First-principles data

We ran one-shot HSE06 on r2SCAN+rVV10 orbitals and geometries on a free-standing (110) film of 8 cation layers cut from polar orthorhombic (Pca21) HfO2 (polar axis c, 2×1 cell, bare) (remark: this method missed its lab check; the k-mesh can miss a band edge) and found that its ionization energy from the bulk VBM averaged over both surfaces is 7.00 eV.